Q: What does DFT-HSE06 give for a Zr atom (bonded to 6 O at 2.09 to 2.44 Å and 1 Cl at 2.45 Å; bonded to the added Cl; 1.8 Å into the orthorhombic Hf0.5Zr0.5O2 from the interface) at an O vacancy with added Cl (charge -1; 0.6 Å into the orthorhombic Hf0.5Zr0.5O2 from the interface) in a stack of o-Hf0.5Zr0.5O2(100)/a-SiO2 heterostructure (remark: one small model of the interface; the alloy is an ordered stand-in)?
A: The IAO partial charge on Zr in the ground state is 1.13 e.